Computed values

With MACE-MPA-0 (machine-learned potential), we obtain for Cu3In [I4/mmm] a lowest optical phonon at the zone centre (negative if imaginary) of 90.53 cm⁻¹.
With HSE06, we obtain for YCu3Ge [#99] a lowest optical phonon at the zone centre (negative if imaginary) of 71.98 cm⁻¹.
Calculations on Ca2Cu4Te3Se [Cm] (at 6 GPa) with PBEsol yield a lowest optical phonon at the zone centre (negative if imaginary) of 37.84 cm⁻¹.
With HSE06, we obtain for Ni3Sn [P63/mmc] (+1.6% biaxial strain in the (10-10) plane, other dimensions held) a lowest optical phonon at the zone centre (negative if imaginary) of 96.96 cm⁻¹.
Calculations on CrNiSe2 [#162] (on the lattice of TiCrSe2) with r2SCAN (remark: doubtful) yield a lowest optical phonon at the zone centre (negative if imaginary) of -259.6 cm⁻¹.
With PET-OMAD-S (machine-learned potential), we obtain for TaWGeSi3 [#99] a lowest optical phonon at the zone centre (negative if imaginary) of 120.6 cm⁻¹.
Calculations on In6N5P [#157] with PBEsol yield a lowest optical phonon at the zone centre (negative if imaginary) of 75.66 cm⁻¹.
Calculations on Ag2CoSn [#194] with r2SCAN (remark: doubtful) yield a lowest optical phonon at the zone centre (negative if imaginary) of -80.85 cm⁻¹.
Calculations on TaSi [#109] (on the lattice of TaAs) with PBEsol yield a lowest optical phonon at the zone centre (negative if imaginary) of 99.84 cm⁻¹.
Calculations on Ag2ZnGeTe4 [#82] with BEEF-vdW yield a lowest optical phonon at the zone centre (negative if imaginary) of 23.86 cm⁻¹.
With r2SCAN+rVV10, we obtain for α-PbO (+3% uniaxial strain along [001]) a lowest optical phonon at the zone centre (negative if imaginary) of 84.93 cm⁻¹.
Calculations on hcp Ni [P63/mmc] with HISS yield a lowest optical phonon at the zone centre (negative if imaginary) of 135.6 cm⁻¹.
Calculations on Zn6HfO8 [#225] with optPBE-vdW yield a lowest optical phonon at the zone centre (negative if imaginary) of 31.27 cm⁻¹.
With PBEsol, we obtain for CaNiF6 [#148] (+4.5% uniaxial strain along [1-100], other dimensions held) a lowest optical phonon at the zone centre (negative if imaginary) of 94.71 cm⁻¹, a mean electronic relative permittivity of 2.849 and a long-wavelength refractive index (mean over directions) of 1.688.
Calculations on MgLiVO4 [#63] (at 2.5 GPa) with PBEsol yield a lowest optical phonon at the zone centre (negative if imaginary) of 108.6 cm⁻¹.
Calculations on Na2TiCrS4 [#10] with HSE06 yield a lowest optical phonon at the zone centre (negative if imaginary) of -238.7 cm⁻¹.
With PBEsol, we obtain for SnSi5 [#44] a lowest optical phonon at the zone centre (negative if imaginary) of 85.94 cm⁻¹, a mean lattice thermal conductivity at 300 K of 36.91 W/(m K) and a mean lattice thermal conductivity at 300 K with a single isotope of each element of 39.67 W/(m K).
Calculations on NiAs-type PtSn [#194] with HSE06 yield a lowest optical phonon at the zone centre (negative if imaginary) of 78.04 cm⁻¹.
With r2SCAN, we obtain for MgCd2Be2Te5 [#119] a lowest optical phonon at the zone centre (negative if imaginary) of 31.45 cm⁻¹, a mean electronic relative permittivity of 6.719 and a long-wavelength refractive index (mean over directions) of 2.592.
Calculations on HfW2S2Se4 [P3m1] with r2SCAN+rVV10 yield a lowest optical phonon at the zone centre (negative if imaginary) of 20.63 cm⁻¹.
With PET-MAD-S 1.6 (machine-learned potential), we obtain for AlB2-type TiB2 [P6/mmm] a lowest optical phonon at the zone centre (negative if imaginary) of 493.0 cm⁻¹.
With r2SCAN, we obtain for SrAgSeCl [#129] a lowest optical phonon at the zone centre (negative if imaginary) of 35.04 cm⁻¹, a mean electronic relative permittivity of 5.476 and a long-wavelength refractive index (mean over directions) of 2.340.
With HSE06, we obtain for NiSi [#129] a lowest optical phonon at the zone centre (negative if imaginary) of 195.6 cm⁻¹.
Calculations on TiIrCdAl [#216] with PBEsol yield a lowest optical phonon at the zone centre (negative if imaginary) of 104.9 cm⁻¹.